DFT results

wurtzite Al0.75Sc0.25N with Gd on 12.5% of the cation sites, stress-free, one quasi-random Al30Sc12Gd6N48 cell, single domain by PBEsol (remark: not checked against measurements) => elastic stiffness C11 257 GPa, elastic stiffness C12 141 GPa, elastic stiffness C13 124 GPa, elastic stiffness C33 189 GPa, elastic stiffness C44 86 GPa
Fe-substituted polar orthorhombic HfO₂ with Fe on 18.8% of cation sites and 4.69% of the O sites vacant to compensate it, no applied stress, random alloy modelled by one Hf₂₆Fe₆O₆₁ SQS, single-domain, axis convention: 1 the longest axis, 3 parallel to P on the fluorite-referenced branch by r2SCAN+rVV10 (remark: not checked against measurements) => elastic stiffness C11 292 GPa, elastic stiffness C22 360 GPa, elastic stiffness C33 359 GPa, elastic stiffness C23 113 GPa, elastic stiffness C13 79 GPa, elastic stiffness C12 110 GPa
polar orthorhombic (Pca21) Hf0.5Zr0.5O2 with Lu on 18.8% of the cation sites and compensating vacancies on 4.69% of the O sites, stress-free, one quasi-random Hf13Zr13Lu6O61 cell, single domain, axis 1 the long one and 3 along the polarization as counted from fluorite by HSE06 (remark: not checked against measurements; the polar phase is strongly distorted) => elastic stiffness C11 346 GPa, elastic stiffness C22 390 GPa, elastic stiffness C33 391 GPa, elastic stiffness C23 131 GPa, elastic stiffness C13 108 GPa, elastic stiffness C12 129 GPa
Ce-substituted Pca2₁ Hf₀.₅Zr₀.₅O₂, 6.25% of cation sites, biaxially strained (+1%) (111) film, one Hf₁₅Zr₁₅Ce₂O₆₄ special quasi-random supercell, monodomain state, direction 1 the long axis and direction 3 the polar axis, with P measured from fluorite by PBEsol (remark: not checked against measurements) => elastic stiffness C11 335 GPa, elastic stiffness C22 372 GPa, elastic stiffness C33 364 GPa, elastic stiffness C23 124 GPa, elastic stiffness C13 103 GPa, elastic stiffness C12 132 GPa